PdIn (C2/m) / r²SCAN / a 13.15 Å / b 4.424 Å / c-axis lattice parameter 7.586 Å / mass density 9.837 g/cm^3 / mean nearest-neighbour (NN) spacing 2.723 Å / lattice parameter β (conventional cell) 122.2 °
SnHf4C2As (P-6m2, hexagonal), neutral As vacancy (VAs), supercell size: 32 atoms, reference: pure elements / r²SCAN / energy of formation 2.74 eV
ZnCuHf4 (P4/mmm, tetragonal), Cu-site Ni (NiCu), 1 out of 4 / vdW-DF-cx / DOS within ~0.4 eV of E_F 0.691 states/eV per atom
Sn2Ir2Ba (I4/mmm, tetragonal), (100) slab, 6.7 Å thick film / GGA-PBEsol / calculated band gap 0.00 eV
Ru2RhAl3 (P4/mmm) / HISS+SOC / DOS within ~0.2 eV of E_F 0.303 states/eV per atom
Y5Sc3As8 (R-3m) / GGA-PBEsol / E_form -1.50 eV per atom
Ga3CuBa2Ge4 (P-4m2, tetragonal) / HSE12s / DOS within ~0.4 eV of E_F 0.256 states/eV per atom
CuNi3 (C2/m, monoclinic), neutral Cu on the Ni site (CuNi) (next to 3 Cu and 9 Ni), supercell of 36 atoms / GGA-PBEsol / DOS within ~0.4 eV of E_F 1.337 states/eV per atom / DOS spin polarization near E_F -50.93 % / total spin magnetic moment of the cell 12.98 Bohr magnetons / maximum local spin moment 0.543 Bohr magnetons
InSbS4 (P2/m, monoclinic) / HSE / calculated band gap 1.13 eV
MgZrAu6 (C2/m), Hf substituting for Zr, 1 in 4 / r²SCAN / DOS within ~0.4 eV of E_F 0.340 states/eV per atom
MoTa2N3 (P-6m2, hexagonal), (11-20) slab, 8.7 Å thick film / SCAN+rVV10 (remark: doubtful: it includes the strain energy of another functional's geometry) / surface energy 2.92 J/m2
Ga11GeSe6S6 (P3, trigonal), large pair separation / MACE-MPA-0+D3(BJ) (machine-learned potential) / E_int of the pair (< 0 for attraction) -0.208 eV